GGA-PBEsol run on Rb4NCl in C2/m finished: minimum first-shell coordination distance d_min of N = 2.764 Å, maximum first-shell bond length around nitrogen = 2.907 Å
GGA-PBE run on CsCl-type RuTi finished: electronic density of states near the Fermi level (within about 0.2 eV) = 0.265 states/eV per atom, average band velocity magnitude at E_F = 6.583 10⁵ m/s